DFT results

At the DFT (PBEsol) level, a sheet of ReW3Se6Te2 shows a mean density of states in a window of roughly ±0.2 eV centred on EF of 0.197 states/eV per atom.